Computed values

Crystal & Space group & Case & Method & Remark & ω$_{max}$(Γ) [cm⁻¹] \\
\hline
AgIn$_2$S$_4$ & I4/mmm & - & PET-OMat-S (machine-learned potential) & without LO-TO splitting & 323 \\
MoW$_2$ & Fmmm & - & EAM (force field) & without LO-TO splitting & 244 \\
GaN$_3$Y$_2$ & P3m1 & - & DFT-PBEsol & without LO-TO splitting & 650 \\
AsBGaN & P$\bar{6}$m2 & +2% strain applied along the [11$\bar{2}$0] axis & r²SCAN+D4 & without LO-TO splitting & 921 \\
cubic AgO$_3$Ta & - & - & DFT-PBEsol & without LO-TO splitting & 563 \\
N$_2$TiZr & P$\bar{6}$m2 & +1.5% (0001) biaxial strain, out-of-plane dimension fixed & DFT-PBEsol & without LO-TO splitting & 662 \\
AgAl$_3$ & Pm$\bar{3}$m & - & DFT-PBEsol & without LO-TO splitting & 287 \\
Pb$_2$SeTe & P4mm & +1% strain applied along the [001] axis & DFT-r2SCAN & without LO-TO splitting & 110 \\
AlFe$_2$V & Fm$\bar{3}$m & biaxially strained by -1% in the (110) plane & WC & without LO-TO splitting & 405 \\
PbSSeSn & P4/mmm & - & PET-OMat-S (machine-learned potential) & without LO-TO splitting & 94 \\
CsNaTe & P4/nmm & - & DFT (LDA) & without LO-TO splitting & 179 \\
L12 AuPd$_3$ & - & - & DFT-PBEsol & without LO-TO splitting & 204 \\